Simulation summary

Calculations on Zr2NiP2 (space group P63/mmc) with r2SCAN meta-GGA yield a wavenumber shift per unit pressure of the highest-lying mode of 3.9 cm-1/GPa, a γi of the highest-frequency mode of 1.52, a lowest mode gamma of vibrations at 50 cm-1 or higher of 1.3 and a modulus of volume elasticity of 165 GPa.

With r2SCAN meta-GGA, we obtain for Ni8Ir (space group I4/mmm) a wavenumber shift per unit pressure of the highest-lying mode of 2.6 cm-1/GPa, a γi of the highest-frequency mode of 2.13, a lowest mode gamma of vibrations at 50 cm-1 or higher of 1.4 and a modulus of volume elasticity of 230 GPa.

Calculations on BaAg2SiSe4 (space group I-42m) with r²SCAN+rVV10 yield a wavenumber shift per unit pressure of the highest-lying mode of 6.2 cm-1/GPa, a γi of the highest-frequency mode of 0.68, a lowest mode gamma of vibrations at 50 cm-1 or higher of 0.46 and a modulus of volume elasticity of 45 GPa.

With r2SCAN meta-GGA, we obtain for ZrCu2P2 (space group P-3m1) a wavenumber shift per unit pressure of the highest-lying mode of 3.9 cm-1/GPa, a γi of the highest-frequency mode of 1.54, a lowest mode gamma of vibrations at 50 cm-1 or higher of 1.54 and a modulus of volume elasticity of 138 GPa.

Calculations on Ti6Al2C (space group Fm-3m) with r2SCAN meta-GGA (remark: In frozen waves, with the same functional and other k-points, the mode nearest to the one at 98 cm⁻¹ lies at 121, so that frequency is doubtful) yield a wavenumber shift per unit pressure of the highest-lying mode of 4.8 cm-1/GPa, a γi of the highest-frequency mode of 1.05, a lowest mode gamma of vibrations at 50 cm-1 or higher of -1.1 and a modulus of volume elasticity of 133 GPa.

Calculations on V2O3 (space group C2/c) with r²SCAN+U yield a wavenumber shift per unit pressure of the highest-lying mode of 4.0 cm-1/GPa, a γi of the highest-frequency mode of 1.33, a lowest mode gamma of vibrations at 50 cm-1 or higher of -0.56 and a modulus of volume elasticity of 215 GPa. Experiment gives V2O3 (karelianite, R-3c) a bulk modulus of 175 GPa (isothermal, high-pressure XRD).

Calculations on pyrite-type manganese ditelluride with r²SCAN+rVV10 yield a wavenumber shift per unit pressure of the highest-lying mode of -0.1 cm-1/GPa, a γi of the highest-frequency mode of -0.04, a lowest mode gamma of vibrations at 50 cm-1 or higher of -0.5 and a modulus of volume elasticity of 44 GPa. Experimentally, it has a bulk modulus of 32.4 GPa (pyrite).

With r2SCAN meta-GGA, we obtain for BaSeO3 (barium selenite) (space group P21/m) a wavenumber shift per unit pressure of the highest-lying mode of 4.2 cm-1/GPa, a γi of the highest-frequency mode of 0.26, a lowest mode gamma of vibrations at 50 cm-1 or higher of 0.06 and a modulus of volume elasticity of 48 GPa.

Calculations on PdP3 (palladium triphosphide) (space group Im-3) with r2SCAN meta-GGA yield a wavenumber shift per unit pressure of the highest-lying mode of 5.0 cm-1/GPa, a γi of the highest-frequency mode of 1.31, a lowest mode gamma of vibrations at 50 cm-1 or higher of -0.26 and a modulus of volume elasticity of 115 GPa.

Calculations on SrV2O6 (strontium metavanadate) (space group C2/c) with r2SCAN meta-GGA yield a wavenumber shift per unit pressure of the highest-lying mode of 4.8 cm-1/GPa, a γi of the highest-frequency mode of 0.13 and a modulus of volume elasticity of 28 GPa.

Calculations on La3Rh4Ge4 (space group Immm) with r2SCAN meta-GGA yield a wavenumber shift per unit pressure of the highest-lying mode of 4.5 cm-1/GPa, a γi of the highest-frequency mode of 2.10, a lowest mode gamma of vibrations at 50 cm-1 or higher of 1.1 and a modulus of volume elasticity of 117 GPa.

With r2SCAN meta-GGA, we obtain for Zr3V3C (space group Fd-3m) a wavenumber shift per unit pressure of the highest-lying mode of 7.3 cm-1/GPa, a γi of the highest-frequency mode of 1.36 and a modulus of volume elasticity of 103 GPa.

Calculations on HfMn2 (space group P63/mmc) with r2SCAN meta-GGA yield a wavenumber shift per unit pressure of the highest-lying mode of 4.1 cm-1/GPa, a γi of the highest-frequency mode of 1.20, a lowest mode gamma of vibrations at 50 cm-1 or higher of 0.6 and a modulus of volume elasticity of 94 GPa.

With r2SCAN meta-GGA, we obtain for ordered Ba0.5Sr0.5O (space group R-3m) a wavenumber shift per unit pressure of the highest-lying mode of 5.6 cm-1/GPa, a γi of the highest-frequency mode of 1.14, a lowest mode gamma of vibrations at 50 cm-1 or higher of 1.14 and a modulus of volume elasticity of 83 GPa.

Calculations on Li4Ca3Si2N6 (space group C2/m) with r2SCAN meta-GGA yield a wavenumber shift per unit pressure of the highest-lying mode of 6.9 cm-1/GPa, a γi of the highest-frequency mode of 0.82, a lowest mode gamma of vibrations at 50 cm-1 or higher of 0.5 and a modulus of volume elasticity of 106 GPa.

With r2SCAN meta-GGA, we obtain for TiRuP (space group P-62m) a wavenumber shift per unit pressure of the highest-lying mode of 4.1 cm-1/GPa, a γi of the highest-frequency mode of 2.34, a lowest mode gamma of vibrations at 50 cm-1 or higher of 1.35 and a modulus of volume elasticity of 234 GPa.